Simulation summary

With ωB97M-V/SMD//B3LYP-D4, we obtain for the first transition state in the aqueous cleavage of the Si-Br bond of SiH2(SiH3)-Br (a cluster model of silicon after a halogen's etch) by HF (3 further explicit waters, etchant at 1 mol/L, associative path; at this point: Si-F forms and 2 H transfers) a Si-Br Wiberg bond order (bond to the leaving group) of 0.79, an intrinsic atomic orbital charge on the central Si of 0.56 e, an intrinsic atomic orbital charge on the leaving Br of -0.41 e and a Si-F Wiberg bond order (forming bond) of 0.10.

With ωB97M-V/SMD//B3LYP-D4, we obtain for the first transition state in the aqueous cleavage of the Si-Br bond of Si(SiH3)3-Br (a cluster model of silicon after a halogen's etch) by water (helped by NH4⁺) (3 further explicit waters, etchant at 1 mol/L, associative path; at this point: Si-O forms) a Si-Br Wiberg bond order (bond to the leaving group) of 0.59, an intrinsic atomic orbital charge on the central Si of 0.20 e, an intrinsic atomic orbital charge on the leaving Br of -0.48 e and a Si-O Wiberg bond order (forming bond) of 0.21.

Calculations on the intermediate in the aqueous cleavage of the Si-Br bond of Si(SiH3)3-Br (a cluster model of silicon after a halogen's etch) by HO2⁻ (keeping its O-O bond) (3 further explicit waters, etchant at 1 mol/L, associative path; at this point: adduct) with ωB97M-V/SMD//B3LYP-D4 yield a Si-Br Wiberg bond order (bond to the leaving group) of 0.30, an intrinsic atomic orbital charge on the central Si of 0.33 e, an intrinsic atomic orbital charge on the leaving Br of -0.67 e and a Si-O Wiberg bond order (new bond) of 0.45.

Calculations on the intermediate in the aqueous cleavage of the Si-Br bond of Si(SiH3)3-Br (a cluster model of silicon after a halogen's etch) by acid hydrolysis with H3O⁺ (3 further explicit waters, etchant at 1 mol/L, associative path; at this point: adduct) with ωB97M-V/SMD//B3LYP-D4 yield a Si-Br Wiberg bond order (bond to the leaving group) of 0.37, an intrinsic atomic orbital charge on the central Si of 0.28 e, an intrinsic atomic orbital charge on the leaving Br of -0.62 e and a Si-O Wiberg bond order (new bond) of 0.38.

With ωB97M-V/SMD//B3LYP-D4, we obtain for the intermediate in the aqueous cleavage of the Si-Br bond of SiH2(SiH3)-Br (a cluster model of silicon after a halogen's etch) by water (3 further explicit waters, in pure water, associative path; at this point: adduct) a Si-Br Wiberg bond order (bond to the leaving group) of 0.38, an intrinsic atomic orbital charge on the central Si of 0.69 e, an intrinsic atomic orbital charge on the leaving Br of -0.69 e and a Si-O Wiberg bond order (new bond) of 0.44.